Calculations on Lu_{Sc} in ScCu6Si2 (P4/mmm) (1 in every 4 substituted) with r2SCAN meta-GGA yield a substitution energy of -0.2 eV.